First-principles data

Li<sub>2</sub>MnSe<sub>4</sub>Sn (I-4), -1.5% biaxial strain in the (110) plane by PBEsol → volume 24.5 Å³ per atom
RhSnTe (P2<sub>1</sub>/c), at 0.5 GPa by HSE06 → volume 22.0 Å³ per atom
CMg<sub>2</sub>NTi<sub>4</sub> (P-3m1), -1% uniaxial strain along [0001] by r2SCAN → volume 14.9 Å³ per atom
Cu<sub>3</sub>Mg (Pm-3m) by r2SCAN → volume 12.9 Å³ per atom
Hg2ZnSe3 (P-3m1) by PET-OMAD-S (machine-learned potential) → volume 21.2 Å³ per atom
TaTi<sub>2</sub>W<sub>5</sub> (P4<sub>2</sub>/mmc) by r2SCAN → volume 16.1 Å³ per atom
Al<sub>3</sub>Cu<sub>2</sub>HfNiSc<sub>2</sub> (Amm2) by r2SCAN → volume 16.1 Å³ per atom
AgGe<sub>3</sub>Sr (I4mm) by PBEsol → volume 21.4 Å³ per atom
In3BP4 (R-3m), at 6 GPa by BEEF-vdW → volume 17.3 Å³ per atom
C8H2I4O4 (C2/m), at 4.5 GPa by HSE06+D3 → volume 15.2 Å³ per atom
La<sub>2</sub>Pt<sub>3</sub>Sn<sub>4</sub>Zn (P-4m2), +3% biaxial strain in the (001) plane by SevenNet-l3i5 (machine-learned potential) → volume 23.6 Å³ per atom
Ta2Co3Cu (R-3m) by mBEEF → volume 12.3 Å³ per atom
TaTi2Si2C5 (P3m1) by HSE06 → volume 12.1 Å³ per atom
ordered SnSe<sub>0.75</sub>Te<sub>0.25</sub> (Cmmm), -2.4% biaxial strain in the (010) plane by PET-OMat-S (machine-learned potential) → volume 27.8 Å³ per atom
Al<sub>3</sub>Cu (P6<sub>3</sub>/mmc) by PBEsol → volume 15.6 Å³ per atom
Li6PO5Cl (F-43m) by SevenNet-0 (machine-learned potential) → volume 11.1 Å³ per atom